DFT results

## V₂MoIr intermetallic in Fm3̄m
vdW-DF2 results
remark: doubtful
average Fermi velocity: 2.639 10⁵ m/s

## ZrZn intermetallic in P4/mmm
r2SCAN+D3(BJ) results
remark: doubtful
average Fermi velocity: 3.130 10⁵ m/s